DFT results

PBEsol+Gutzwiller predicts that KNi2TeSe (space group I4mm) has a mass enhancement in the Gutzwiller approximation of 1.19, a γ per f.u. (Gutzwiller) of 16.5 mJ/(mol K²) and an RMS local magnetic moment along one axis on the most magnetic site (Gutzwiller approximation) of 0.98 μB.
PBEsol+Gutzwiller gives KCo$_4$Se$_4$ (space group I4/mmm, tetragonal) a mass enhancement in the Gutzwiller approximation of 1.34, a γ per f.u. (Gutzwiller) of 42.4 mJ/(mol K²) and an RMS local magnetic moment along one axis on the most magnetic site (Gutzwiller approximation) of 1.52 μB.